Calculated properties

crystal  symmetry  theory  electric field gradient Vzz at Si [×10²¹ V/m²]  η of the EFG at Si
Dy4Si2O7S3  I41/amd  DFT-r2SCAN  2.72  0.97